Formula; Space group; System; Theory; Remark; Result
W(110) surface, no adsorbates or surface termination groups; -; reaction NH3 → NH2* + H* (dissociative adsorption), 1.13 nm² cell; r2SCAN+rVV10; -; "zero-point energy correction to the activation energy from the adsorbed state -0.19 eV; ZPE contribution to the saddle-point energy relative to the separated reactants -0.08 eV; zero-point correction to E_ads before reaction 0.11 eV; ZPE contribution to the overall reaction energy, from the separated reactants to the product -0.03 eV"
gaseous NbF4(NEtMe); -; name: (ethylmethylamido)tetrafluoroniobium; binary-encounter-Bethe (BEB) theory on Hartree-Fock orbitals with an ωB97M-V threshold; not checked against measurements; "total ionization cross section at an incident electron energy of 70 eV 15.2 Å²; total ionization cross section at an incident electron energy of 100 eV 15.9 Å²; total ionization cross section at an incident electron energy of 200 eV 13.9 Å²; total ionization cross section at an incident electron energy of 500 eV 8.84 Å²; total ionization cross section at an incident electron energy of 1000 eV 5.54 Å²"
Ca2Pt2Cd; Immm; (111) top surface, current in that plane and perpendicular to [1-10], single crystal with fully diffuse surfaces; r2SCAN + a Boltzmann size-effect model; "not checked against measurements; its bulk resistivity comes from a calculation that missed its lab check"; "film resistivity ρ at t = 5 nm, T = 295 K 31.5 μΩ-cm; film resistivity ρ at t = 10 nm, T = 295 K 22.8 μΩ-cm; film resistivity ρ at t = 20 nm, T = 295 K 17.9 μΩ-cm"
reaction 3 Ni(Me-amd)2(g) + SiHCl3(g) → Ni3Si(s) + 6 CH3NCCH2(g) + 6 HCN(g) + 8 H2(g) + 3 HCl(g); -; Me-amd: N,N'-dimethylacetamidinate; CCSD(T) with measured sublimation enthalpies and rev-vdW-DF2's formation energy of the solid; -; enthalpy of reaction at 298 K 16.57 eV
β-Si3N4; -; pair made of hydrogen at an interstitial site and germanium at the silicon position (H(i)–Ge(Si)), net spin 1 μB at charge -2 and 0 μB at charge -3, in a metastable form at charge -3; HSE06; "it has rearranged away from the named sites; one charge is never the lowest (negative U); the pair isn't bound at some charges; such values missed their lab check"; "Franck–Condon shift dFC in charge state -2, from the geometry of charge state -3 1.12 eV; Huang–Rhys factor in charge state -2, starting from the geometry of charge state -3 25; energy of the effective phonon mode at charge -2, 1D configuration coordinate for the -2/-3 transition 39 meV; Franck–Condon shift dFC in charge state -3, from the geometry of charge state -2 0.97 eV; Huang–Rhys factor in charge state -3, starting from the geometry of charge state -2 19; energy of the effective phonon mode at charge -3, 1D configuration coordinate for the -2/-3 transition 45 meV"
Br/Si(100)-(2×1) (two Br per dimer, one on each atom); -; one impact of a neutral 5 eV Cl atom, incident along the normal, on a line that passes 0.93 Å from Br 2.1 Å above the top and 0.70 Å from Si at the top, slab at 0 K, depths below the host's highest atom, negative above it; r2SCAN molecular dynamics; one trajectory, not a mean; "lattice kinetic energy of the slab at time 279 fs 1.52 eV; lattice kinetic energy of the slab at time 447 fs 1.49 eV"
m-HfO2; -; pair made of fluorine at an interstitial site and titanium at the hafnium position (F(i)–Ti(Hf)), charge -2, spin 1/2, about C1 symmetry, nucleus: Ti with 7 O at 1.97 to 2.39 Å, part of the defect and with the most spin; HSE06; -; "Voronoi spin population of the atom 0.904 electrons; net s-electron spin within the atom's projector augmented-wave sphere 0.006 electrons; site-projected net spin of p character (PAW sphere) 0.007 electrons; d contribution to the site's PAW-sphere spin magnetisation 0.864 electrons"
amorphous oxide with a metal composition of In:Ga:Zn = 1:4:1; -; "O atom (bonded to 1 Ga and 2 Zn; 1.63 Å from the defect) at an O vacancy with one H 2.5 Å away (charge +1; as H on metal; the missing O was bonded to 3 Ga; the metals nearest to the vacant site are Ga at 1.8 Å, Ga at 2.2 Å, Ga at 2.3 Å, Zn at 2.8 Å and Ga at 3.1 Å)"; LAK on r2SCAN geometries; "such values missed their lab check; a learned potential made the glass"; nuclear quadrupole coupling constant C_Q of ¹⁷O 4.53 MHz
As2Se3 (amorphous); -; one NH3 molecule, at one cell's lowest site, centred 2.97 Å from the nearest atom of the undisturbed glass, closest contact N to As 2.64 Å; r2SCAN+rVV10; "not checked against measurements; a learned potential made the glass"; "solution energy (relative to the free gas, negative if bound) -0.54 eV; ZPE correction to the solution energy 0.08 eV"
Si nitride Si-N bond cleavage by HF2⁻ (Si(NH2)2(OH)-NHSiH3 cluster, aqueous phase); -; 6 further explicit waters, etchant at 1 mol/L, associative path; ωB97M-V/SMD//B3LYP-D4; "this method missed its lab check; probably overstates the barrier, as another protonated group would leave first; a lower path may exist; ωB97M-V's Si-N barriers are far below those from measured etch rates"; "overall free-energy barrier ΔG‡ (25 °C, largest climb from the reactants or any earlier minimum) 71.3 kJ mol⁻¹; log10 k (Eyring, per bond, k in s⁻¹, 25 °C, 1 M etchant) 0.3; log_10 of the second-order transition-state theory rate constant per bond in M⁻¹ s⁻¹ (25 °C, dilute limit) 6.1"
amorphous In-Ga oxide (In:Ga = 1:2); -; In atom (bonded to 5 O at 2.07 to 2.40 Å), defect-free, quenched sample 7; LAK on r2SCAN geometries; "such values missed their lab check, which had only other elements; a learned potential made the glass"; ¹¹⁵In nuclear quadrupole coupling constant (C_Q) -313 MHz
Sb adatom at a close-packed Rh(100) step; -; -; transition-state theory on r2SCAN+rVV10 with PBEsol's prefactor; "this method missed its lab check on barriers; the program warned about an electronic state; the slab's magnetism may be an artefact; the prefactor is assumed, and may be tenfold off"; "exchange rate per path for step descent at 25 °C 1.8e-12 s⁻¹; exchange rate per path for step descent at 100 °C 1.3e-07 s⁻¹; exchange rate per path for step descent at 250 °C 0.046 s⁻¹; exchange rate per path for step descent at 400 °C 54 s⁻¹"